Computed values

According to r²SCAN+rVV10, EuPSe₃ (space group P2₁/c) (at 600 K) has an ω at 50% κph accumulation (100 nm grains) of 30 cm-1 and an ω at 90% κph accumulation (100 nm grains) of 75 cm-1. At the r²SCAN level, B₄TeO₈ (space group C2/c) (at 300 K) shows an ω at 50% κph accumulation (100 nm grains) of 176 cm-1 and an ω at 90% κph accumulation (100 nm grains) of 433 cm-1. According to r²SCAN, Sn₂MgO₅ (space group Cmcm) (at 300 K) has an ω at 50% κph accumulation (100 nm grains) of 89 cm-1 and an ω at 90% κph accumulation (100 nm grains) of 274 cm-1. According to r²SCAN, MgCa₂AsP (space group Cmc2₁) (at 600 K) has an ω at 50% κph accumulation (100 nm grains) of 69 cm-1 and an ω at 90% κph accumulation (100 nm grains) of 177 cm-1. According to r²SCAN+U, MgFeRhO4 (space group P4122) (at 600 K) has an ω at 50% κph accumulation (100 nm grains) of 85 cm-1 and an ω at 90% κph accumulation (100 nm grains) of 161 cm-1. At the r²SCAN level, TiIn₂O₅ (space group Cmcm) (at 300 K) shows an ω at 50% κph accumulation (100 nm grains) of 79 cm-1 and an ω at 90% κph accumulation (100 nm grains) of 253 cm-1. At the r²SCAN+rVV10 level, PtSe₂O₅ (space group C2/c) (at 300 K) shows an ω at 50% κph accumulation (100 nm grains) of 46 cm-1 and an ω at 90% κph accumulation (100 nm grains) of 186 cm-1. At the r²SCAN level, Cr₂S₃ (space group P3̄1c) (at 600 K) shows an ω at 50% κph accumulation (100 nm grains) of 87 cm-1 and an ω at 90% κph accumulation (100 nm grains) of 168 cm-1. According to r²SCAN, ordered AgGa₀.₅Al₀.₅S₂ (space group I4̄) (at 300 K) has an ω at 50% κph accumulation (100 nm grains) of 39 cm-1 and an ω at 90% κph accumulation (100 nm grains) of 128 cm-1. At the r²SCAN+rVV10 level, ordered HfSe₁.₅S₀.₅ (space group Pmn2₁) (at 600 K) shows an ω at 50% κph accumulation (100 nm grains) of 51 cm-1 and an ω at 90% κph accumulation (100 nm grains) of 104 cm-1. At the r²SCAN+rVV10 level, PaAg₂Cs₂Te₄ (space group C2/m) (at 300 K) shows an ω at 50% κph accumulation (100 nm grains) of 26 cm-1 and an ω at 90% κph accumulation (100 nm grains) of 72 cm-1. According to r²SCAN+rVV10, La2ZrSe5 (space group Pnma) (at 300 K) has an ω at 50% κph accumulation (100 nm grains) of 48 cm-1 and an ω at 90% κph accumulation (100 nm grains) of 131 cm-1. According to r²SCAN, RbSm2CuS4 (space group Cmcm) (at 600 K) has an ω at 50% κph accumulation (100 nm grains) of 49 cm-1 and an ω at 90% κph accumulation (100 nm grains) of 100 cm-1. At the r²SCAN+rVV10 level, Sr3In2As4 (space group C2/c) (at 600 K) shows an ω at 50% κph accumulation (100 nm grains) of 36 cm-1 and an ω at 90% κph accumulation (100 nm grains) of 125 cm-1. At the r²SCAN level, Y₃Sb₅O₁₂ (space group I4̄3m) (at 300 K) shows an ω at 50% κph accumulation (100 nm grains) of 41 cm-1 and an ω at 90% κph accumulation (100 nm grains) of 232 cm-1. According to r²SCAN, MnGa2Se2S2 (space group P1) (at 600 K) has an ω at 50% κph accumulation (100 nm grains) of 47 cm-1 and an ω at 90% κph accumulation (100 nm grains) of 82 cm-1. At the r²SCAN+rVV10 level, As₂OS₂ (space group P1) (at 300 K) shows an ω at 50% κph accumulation (100 nm grains) of 44 cm-1 and an ω at 90% κph accumulation (100 nm grains) of 333 cm-1. At the r²SCAN+U+rVV10 level, TiCsBr₃ (space group C2/m) (at 300 K) shows an ω at 50% κph accumulation (100 nm grains) of 60 cm-1 and an ω at 90% κph accumulation (100 nm grains) of 209 cm-1. At the r²SCAN+rVV10 level, InS (space group P6₃/mmc) (at 600 K) shows an ω at 50% κph accumulation (100 nm grains) of 58 cm-1 and an ω at 90% κph accumulation (100 nm grains) of 96 cm-1. According to r²SCAN, Ru₃Ti₂Sb₂ (space group R3m) (at 600 K) has an ω at 50% κph accumulation (100 nm grains) of 91 cm-1 and an ω at 90% κph accumulation (100 nm grains) of 190 cm-1. According to r²SCAN, PtK₂S₂ (space group Immm) (at 600 K) has an ω at 50% κph accumulation (100 nm grains) of 66 cm-1 and an ω at 90% κph accumulation (100 nm grains) of 136 cm-1. According to r²SCAN, PrRhO3 (space group Pnma) (at 600 K) has an ω at 50% κph accumulation (100 nm grains) of 82 cm-1 and an ω at 90% κph accumulation (100 nm grains) of 236 cm-1. At the r²SCAN level, WTaCa₂N₅ (space group Cmc2₁) (at 600 K) shows an ω at 50% κph accumulation (100 nm grains) of 87 cm-1 and an ω at 90% κph accumulation (100 nm grains) of 296 cm-1. According to r²SCAN, VBa₂N₃ (space group Cmce) (at 300 K) has an ω at 50% κph accumulation (100 nm grains) of 76 cm-1 and an ω at 90% κph accumulation (100 nm grains) of 409 cm-1. According to r²SCAN, Cr₃GaMg₂S₈ (space group R3̄m) (at 300 K) has an ω at 50% κph accumulation (100 nm grains) of 75 cm-1 and an ω at 90% κph accumulation (100 nm grains) of 229 cm-1. According to r²SCAN, arsenopyrite-type RuSbTe (space group P21/c) (at 600 K) has an ω at 50% κph accumulation (100 nm grains) of 80 cm-1 and an ω at 90% κph accumulation (100 nm grains) of 149 cm-1. At the r²SCAN+U level, CoTeO₄ (space group P2₁/c) (at 600 K) shows an ω at 50% κph accumulation (100 nm grains) of 104 cm-1 and an ω at 90% κph accumulation (100 nm grains) of 241 cm-1. At the r²SCAN+U level, V2O3 (space group P-1) (at 300 K) shows an ω at 50% κph accumulation (100 nm grains) of 133 cm-1 and an ω at 90% κph accumulation (100 nm grains) of 300 cm-1. At the r²SCAN level, Cs₃B₆H₁₂Se₄Br (space group P6₃mc) (at 300 K) shows an ω at 50% κph accumulation (100 nm grains) of 27 cm-1 and an ω at 90% κph accumulation (100 nm grains) of 53 cm-1. At the r²SCAN level, Ti₂Lu₂O₇ (space group C2/m) (at 600 K) shows an ω at 50% κph accumulation (100 nm grains) of 65 cm-1 and an ω at 90% κph accumulation (100 nm grains) of 443 cm-1. According to r²SCAN, La2Pd2AsPO2 (space group P4mm) (at 600 K) has an ω at 50% κph accumulation (100 nm grains) of 70 cm-1 and an ω at 90% κph accumulation (100 nm grains) of 356 cm-1. According to r²SCAN+U, VP₂O₇ (space group P2₁) (at 300 K) has an ω at 50% κph accumulation (100 nm grains) of 93 cm-1 and an ω at 90% κph accumulation (100 nm grains) of 308 cm-1.